the aqueous conversion of [Bi(C2H7NO)(OH)(H2O)3]²⁺ (pentagonal pyramidal, singlet, ligand bound by 1 alcohol OH and 1 amine N, protonated at coordinated alcohol O) to [Bi(C2H6NO)(H2O)4]²⁺ (pentagonal pyramidal, singlet, ligand bound by 1 alcohol O and 1 amine N), balanced by liquid water; ligand, in any protonation state: ethanolamine / LC-ωPBE-D3(BJ)/SMD//B3LYP-D4 with no outer waters (remark: not checked against measurements) / standard Gibbs free energy change at 25 °C 2.4 kJ mol⁻¹
aqueous conversion of [Ba(C4H5O6)(H2O)8]⁺ (tricapped trigonal prismatic, singlet, ligand bound by 1 carboxyl O, protonated at alcohol O ×2 and carboxyl O) to [Ba(C4H5O6)(H2O)6]⁺ (tricapped trigonal prismatic, singlet, ligand bound by 2 alcohol OH and 1 carboxyl O, protonated at carboxyl O and coordinated alcohol O ×2), balanced by liquid water; ligand, in any protonation state: L-tartrate / r2SCAN-D4/SMD//B3LYP-D4 with no outer waters (remark: not checked against measurements) / standard Gibbs free energy change at 25 °C 16.0 kJ mol⁻¹
aqueous conversion of [WCl(OH)5]²⁻ (octahedral, triplet) to [WOCl(OH)3]²⁻ (trigonal bipyramidal, singlet), stoichiometry completed with H₂O(l) / LC-ωPBE-D3(BJ)/SMD//B3LYP-D4 with no outer waters (remark: not checked against measurements) / standard Gibbs free energy change at 25 °C 59.9 kJ mol⁻¹
aqueous conversion of [WO(C7H4O3)(OH)2(H2O)] (distorted octahedral, singlet, ligand bound by 1 carboxyl O and 1 phenolic O) to [WO2(C7H5O3)(OH)] (square pyramidal, singlet, ligand bound by 1 carboxyl O and 1 phenolic O, protonated at carboxyl O), balanced by liquid water; ligand, in any protonation state: salicylate / LC-ωPBE-D3(BJ)/SMD//B3LYP-D4 with no outer waters (remark: not checked against measurements) / standard Gibbs free energy change at 25 °C 8.6 kJ mol⁻¹
aqueous conversion of [RuO2(C6H6O7)(H2O)] (trigonal bipyramidal, triplet, ligand bound by 1 alcohol O and 1 carboxyl O, protonated at carboxyl O ×2) to [RuO(C6H6O7)(OH)2] (square pyramidal, singlet, ligand bound by 1 alcohol O and 1 carboxyl O, protonated at carboxyl O ×2), balanced by liquid water; ligand, in any protonation state: citrate / ωB97M-V/SMD//B3LYP-D4 with 12 explicit outer waters and a learned potential's vibrations (remark: not checked against measurements; unsure by about 10 kJ/mol) / standard Gibbs free energy change at 25 °C 15.0 kJ mol⁻¹
aqueous conversion of [Hf(C6H5O)(OH)3(H2O)2] (distorted octahedral, singlet, ligand bound by 1 phenolic O) to [Hf(C6H5O)(OH)3(H2O)3] (pentagonal bipyramidal, singlet, ligand bound by 1 phenolic O), balanced by liquid water; ligand, in any protonation state: phenolate / r2SCAN-D4/SMD//B3LYP-D4 with no outer waters (remark: not checked against measurements) / standard Gibbs free energy change at 25 °C 22.9 kJ mol⁻¹
aqueous conversion of [Ca(C4H4O6)(OH)(H2O)4]⁻ (distorted octahedral, singlet, ligand bound by 1 carboxyl O, protonated at alcohol O ×2) to [Ca(C4H3O6)(H2O)5]⁻ (pentagonal bipyramidal, singlet, ligand bound by 1 alcohol O and 1 carboxyl O, protonated at alcohol O), balanced by liquid water; ligand, in any protonation state: L-tartrate / PBE0-D3(BJ)/SMD//B3LYP-D4 with no outer waters (remark: not checked against measurements) / standard Gibbs free energy change at 25 °C 6.4 kJ mol⁻¹
aqueous conversion of [Sc(C2H7O7P2)(H2O)6]²⁺ (square antiprismatic, singlet, ligand bound by 2 phosphoryl O, protonated at alcohol O and phosphoryl O ×3) to [Sc(C2H7O7P2)(H2O)7]²⁺ (square antiprismatic, singlet, ligand bound by 1 phosphoryl O, protonated at alcohol O and phosphoryl O ×3), balanced by liquid water; ligand, in any protonation state: 1-hydroxyethane-1,1-diphosphonate / PBE0-D3(BJ)/SMD//B3LYP-D4 with no outer waters (remark: not checked against measurements) / standard Gibbs free energy change at 25 °C 16.6 kJ mol⁻¹